Calculated properties

Calculations on Pb2CGe in #160 with LAK yield a density of states within about 0.2 eV of the Fermi level of 0.216 states/eV per atom.